According to r2SCAN shifted to the HSE06 gap, Cs$_{4}$PuF$_{7}$ in C2/m, no. 12 has a static index of refraction (electronic only) of 1.47, an ε$_{∞}$ of 2.16, a real refractive index (589 nm) of 1.48, a long-wavelength birefringence of 0.014, a birefringence Δn at 589 nm of 0.013 and an Abbe coefficient of 63.